When the Σ61 (11 1 0)[001] symmetric tilt grain boundary in bcc Mo is calculated with LAK + Landauer transport (remark: the same calculation in r2SCAN missed its lab check), the Sharvin-corrected specific resistance is 0.339 fΩ m², the mean electron reflectivity is 28.9 % and the conductance per area from the Landauer formula is 0.8510 ×10¹⁵ S/m². We ran r²SCAN+rVV10//rev-vdW-DF2 on atomic Cl adsorbed on Al/Ni-terminated NiAl(110) (remark: the same calculation in rev-vdW-DF2 missed its lab check) and found that its adsorbate binding energy (negative = attractive) is -3.45 eV and its formation energy (reference species: HCl(g), H₂(g)) is -1.18 eV.